Crystal	Symmetry	Theory	Result
Mn$_2$Co$_4$SiB	P4/mmm	r2SCAN	strain at the best match to Si(001) that keeps its symmetry 0.1 %; smallest cell that fits Si(001) within 2% 15 Å²; strain at the best simple match to Si(001) that keeps its symmetry 0.1 %; strain at the best simple match to Si(001) 0.1 %
Mg$_2$NiCo$_2$Se$_5$	P$\bar{4}$m2	r2SCAN	largest atomic moment 2.29 μB; magnetisation 0.00 T; lead of parallel spins over the best other order -137 meV per magnetic atom
NaFeO$_2$	I$\bar{4}$2d	r2SCAN+U	calculated band gap 3.52 eV
MnFe$_6$PtN$_2$	P4/mmm	r2SCAN	net moment 2.04 μB per atom
ScNi$_4$B	P6/mmm	r2SCAN	energy of formation -0.45 eV per atom
KLi$_2$F$_3$	Immm	HSE06	calculated least direct gap 9.53 eV
LiYMn2Si2	P4mm	r2SCAN	largest atomic moment 3.55 μB; magnetisation 0.00 T; size of the spin polarisation at Fermi level 0.0 %; lead of parallel spins over the best other order -214 meV per magnetic atom
MnTi$_2$Cl$_6$	C2/c	r2SCAN+U	largest atomic moment 4.47 μB; magnetisation 0.00 T; lead of parallel spins over the best other order -14 meV per magnetic atom